Computed values

* ferroelectric o-phase (Pca21) Hf0.5Zr0.5O2 (001) layer between two grounded Ta-terminated TaN (111) contacts, single-domain ordered-alloy slab with 10 cation planes, rock-salt-structured TaN strained to match it, abrupt contacts, P = 0 for cubic fluorite: TASK on r²SCAN+rVV10 geometries (remark: the same calculation in HSE06 missed its lab check; an electrode reconstructed) electron barrier height for polarization directed away from the interface 1.29 eV, electron injection barrier at the electrode to which the polarization points 2.18 eV, p-type SBH (polarization away from the interface) 4.06 eV, hole Schottky barrier height with polarization pointing toward the interface 3.17 eV
* shorted FeCAP made of (001)-oriented Pca21 Hf0.5Zr0.5O2 and Mo(110) electrodes, t = 8 cation layers, cation-ordered, Mo (bcc) strained to lattice-match the film, abrupt monodomain model, P = 0 for cubic fluorite, upper interface with Sc on every outermost cation site and 1/2 V_O per site, P up (toward the upper interface): RPBE on r²SCAN+rVV10 geometries (remark: the same calculation in HSE06 missed its lab check; the film became distorted at an interface) electron barrier height for polarization directed away from the interface 1.31 eV, electron injection barrier at the electrode to which the polarization points 0.70 eV, p-type SBH (polarization away from the interface) 2.82 eV, hole Schottky barrier height with polarization pointing toward the interface 3.44 eV
* ferroelectric o-phase (Pca21) Hf0.5Zr0.5O2 (001) layer between two grounded O-terminated RuO2 (100) contacts, 8 cation planes thick, ordered alloy, rutile RuO2 strained to fit the film, abrupt single-domain model, polarization counted from cubic fluorite, with 1 O added for each outermost cation at its top interface, polarized toward the top interface: TASK on r²SCAN+rVV10 geometries (remark: the same calculation in HSE06 missed its lab check; carriers spilled into the film in r2SCAN+rVV10, so barriers and fields reflect a pinned band edge, not the interface) electron barrier height for polarization directed away from the interface 4.29 eV, electron injection barrier at the electrode to which the polarization points 5.91 eV, p-type SBH (polarization away from the interface) 1.12 eV, hole Schottky barrier height with polarization pointing toward the interface -0.50 eV
* shorted FeCAP made of (001)-oriented Pca21 HfO2 and W(110) electrodes, 8 cation planes thick, bcc W strained to fit the film, abrupt single-domain model, polarization counted from cubic fluorite, with 1/2 O added for each outermost cation at its top interface, polarized away from the top interface: HSE06 band edges on the r²SCAN+rVV10 line-up (remark: this method missed its lab check) electron barrier height for polarization directed away from the interface 2.45 eV, electron injection barrier at the electrode to which the polarization points 2.76 eV, p-type SBH (polarization away from the interface) 3.70 eV, hole Schottky barrier height with polarization pointing toward the interface 3.39 eV
* ferroelectric o-phase (Pca21) Hf0.5Zr0.5O2 (001) layer between two grounded N-terminated TiN (111) contacts, 8 cation planes thick, ordered alloy, rock-salt TiN strained to fit the film, abrupt single-domain model, polarization counted from cubic fluorite, with 1 O added for each outermost cation at its top interface, polarized away from the top interface: HSE06 band edges on the r²SCAN+rVV10 line-up (remark: this method missed its lab check; an electrode reconstructed; sensitive to spin) electron barrier height for polarization directed away from the interface 4.22 eV, electron injection barrier at the electrode to which the polarization points 4.79 eV, p-type SBH (polarization away from the interface) 1.57 eV, hole Schottky barrier height with polarization pointing toward the interface 1.00 eV
* shorted LaNiO3(001)/PbZr0.5Ti0.5O3(001)/LaNiO3(001) MFM stack (tetragonal P4mm ferroelectric, LaO electrode termination), 17-cation-plane film ending in (Zr,Ti)O2, chemically ordered alloy, cubic perovskite LaNiO3 lattice-matched to the film, atomically abrupt single-domain model: r²SCAN+rVV10 (remark: the same calculation in HSE06 missed its lab check; the electrode is strained by up to 5.1%; sensitive to spin; carriers spilled into the film in r2SCAN+rVV10, so barriers and fields reflect a pinned band edge, not the interface) electron barrier height for polarization directed away from the interface 1.75 eV, electron injection barrier at the electrode to which the polarization points -0.18 eV, p-type SBH (polarization away from the interface) 1.09 eV, hole Schottky barrier height with polarization pointing toward the interface 3.02 eV
* (0001)-oriented wurtzite Al0.75Y0.25N between short-circuited nitrogen-terminated HfN(111) electrodes, monodomain ordered-alloy ferroelectric (zigzag minority-cation chains) 8 cation layers thick, B1 HfN constrained to its in-plane lattice, abrupt interfaces: PBEsol on r²SCAN+rVV10 geometries (remark: the same calculation in HSE06 missed its lab check; an electrode reconstructed) electron barrier height for polarization directed away from the interface 2.13 eV, electron injection barrier at the electrode to which the polarization points 1.41 eV, p-type SBH (polarization away from the interface) 0.64 eV, hole Schottky barrier height with polarization pointing toward the interface 1.36 eV
* shorted FeCAP made of (111)-oriented Pca21 Hf0.5Zr0.5O2 and Ru(0001) electrodes, 6 cation planes thick, ordered alloy, hcp Ru strained to fit the film, abrupt single-domain model, polarization relative to cubic fluorite, Al replacing the metal in the top electrode's first plane, P pointing away from the top interface: HSE06 band edges on the r²SCAN+rVV10 line-up (remark: this method missed its lab check) electron barrier height for polarization directed away from the interface 1.61 eV, electron injection barrier at the electrode to which the polarization points 2.45 eV, p-type SBH (polarization away from the interface) 4.14 eV, hole Schottky barrier height with polarization pointing toward the interface 3.30 eV